Formula	Symmetry	Case	Theory	Result
Pb8S2Se3Te3	#25	+2% uniaxial strain along [001], other dimensions held	DFT-PBE	elastic strain energy 1.605 meV atom⁻¹; σ (uniaxial, tension positive) 0.744 GPa
Ti3SiO8	#10	-3.6% biaxial strain in the (001) plane, other dimensions held	PET-OMat-S (machine-learned potential)	elastic strain energy 44.82 meV atom⁻¹; direction-averaged in-plane stress σip (positive for tension) -20.85 GPa
MnZnTi2O6	R3	+0.75% shear strain between [1-100] and [11-20]	rigid-ion Morse (force field)	elastic strain energy 0.179 meV atom⁻¹; σ_shear 0.709 GPa
Ta2O5	#25	+3% biaxial strain in the (001) plane	DFT-PBEsol	elastic strain energy 26.27 meV atom⁻¹; direction-averaged in-plane stress σip (positive for tension) 11.64 GPa
SrCaRu2O6	#121	+1.5% uniaxial strain along [100]	SevenNet-l3i5 (machine-learned potential)	elastic strain energy 1.170 meV atom⁻¹; σ (uniaxial, tension positive) 2.039 GPa
Co3Ni4Cu3	#156	+1% biaxial strain in the (0001) plane	MACE-MPA-0 (machine-learned potential)	elastic strain energy 2.575 meV atom⁻¹; direction-averaged in-plane stress σip (positive for tension) 3.583 GPa
FeTeSe	#31	+1.5% uniaxial strain along [010]	DFT-PBEsol	elastic strain energy 2.157 meV atom⁻¹; σ (uniaxial, tension positive) 2.594 GPa
TaAs	#109	+3% biaxial strain in the (110) plane, other dimensions held	DFT-PBEsol	elastic strain energy 41.11 meV atom⁻¹; direction-averaged in-plane stress σip (positive for tension) 12.02 GPa